At the G0W0@ωB97X-D3(BJ)//ωB97X-D3(BJ) level, gaseous Co(allyl)(CO)3 (name: (allyl)tricarbonylcobalt) (remark: not checked against measurements) shows an ionisation energy of occupied level 7, counted from the highest, degenerate levels grouped of 13.4 eV, an ionisation energy of occupied level 8, counted from the highest, degenerate levels grouped of 13.7 eV, an ionisation energy of occupied level 9, counted from the highest, degenerate levels grouped of 14.7 eV, an ionisation energy of occupied level 10, counted from the highest, degenerate levels grouped of 14.8 eV, an ionisation energy of occupied level 11, counted from the highest, degenerate levels grouped of 14.9 eV and an ionisation energy of occupied level 12, counted from the highest, degenerate levels grouped of 15.8 eV. According to G0W0@ωB97X-D3(BJ)//ωB97X-D3(BJ), gaseous TiCpMe (name: (cyclopentadienyl)(methyl)titanium) (remark: not checked against measurements) has an ionisation energy of occupied level 7, counted from the highest, degenerate levels grouped of 13.4 eV, an ionisation energy of occupied level 8, counted from the highest, degenerate levels grouped of 13.5 eV, an ionisation energy of occupied level 9, counted from the highest, degenerate levels grouped of 14.0 eV, an ionisation energy of occupied level 10, counted from the highest, degenerate levels grouped of 17.7 eV, an ionisation energy of occupied level 11, counted from the highest, degenerate levels grouped of 18.2 eV and an ionisation energy of occupied level 12, counted from the highest, degenerate levels grouped of 20.5 eV. At the G0W0@ωB97X-D3(BJ)//ωB97X-D3(BJ) level, gaseous MnCp(CO)(N2) (name: carbonyl(cyclopentadienyl)(dinitrogen)manganese) (remark: not checked against measurements; a ground state's spin is unsure) shows an ionisation energy of occupied level 7, counted from the highest, degenerate levels grouped of 9.2 eV, an ionisation energy of occupied level 8, counted from the highest, degenerate levels grouped of 9.2 eV, an ionisation energy of occupied level 9, counted from the highest, degenerate levels grouped of 9.8 eV, an ionisation energy of occupied level 10, counted from the highest, degenerate levels grouped of 13.1 eV, an ionisation energy of occupied level 11, counted from the highest, degenerate levels grouped of 13.3 eV and an ionisation energy of occupied level 12, counted from the highest, degenerate levels grouped of 13.9 eV. According to G0W0@ωB97X-D3(BJ)//ωB97X-D3(BJ), gaseous Mo(PF3)5 (name: pentakis(trifluorophosphine)molybdenum) (remark: not checked against measurements) has an ionisation energy of occupied level 7, counted from the highest, degenerate levels grouped of 15.8 eV, an ionisation energy of occupied level 8, counted from the highest, degenerate levels grouped of 16.0 eV, an ionisation energy of occupied level 9, counted from the highest, degenerate levels grouped of 16.5 eV, an ionisation energy of occupied level 10, counted from the highest, degenerate levels grouped of 16.8 eV, an ionisation energy of occupied level 11, counted from the highest, degenerate levels grouped of 17.4 eV and an ionisation energy of occupied level 12, counted from the highest, degenerate levels grouped of 17.7 eV. According to G0W0@ωB97X-D3(BJ)//ωB97X-D3(BJ), gaseous MoH5 (name: molybdenum pentahydride) (remark: not checked against measurements) has an ionisation energy of occupied level 7, counted from the highest, degenerate levels grouped of 13.4 eV. According to G0W0@ωB97X-D3(BJ)//ωB97X-D3(BJ), gaseous RhS (name: rhodium monosulfide) (remark: not checked against measurements) has an ionisation energy of occupied level 7, counted from the highest, degenerate levels grouped of 11.7 eV, an ionisation energy of occupied level 8, counted from the highest, degenerate levels grouped of 12.3 eV, an ionisation energy of occupied level 9, counted from the highest, degenerate levels grouped of 19.7 eV and an ionisation energy of occupied level 10, counted from the highest, degenerate levels grouped of 21.2 eV. According to G0W0@ωB97X-D3(BJ)//ωB97X-D3(BJ), gaseous GeMe3(O2CH) (name: (formato)trimethylgermane) has an ionisation energy of occupied level 7, counted from the highest, degenerate levels grouped of 14.6 eV, an ionisation energy of occupied level 8, counted from the highest, degenerate levels grouped of 14.6 eV, an ionisation energy of occupied level 9, counted from the highest, degenerate levels grouped of 15.3 eV, an ionisation energy of occupied level 10, counted from the highest, degenerate levels grouped of 16.5 eV and an ionisation energy of occupied level 11, counted from the highest, degenerate levels grouped of 17.3 eV. At the G0W0@ωB97X-D3(BJ)//ωB97X-D3(BJ) level, gaseous BMe3(NH3) (name: amminetrimethylboron) shows an ionisation energy of occupied level 7, counted from the highest, degenerate levels grouped of 16.3 eV and an ionisation energy of occupied level 8, counted from the highest, degenerate levels grouped of 18.5 eV.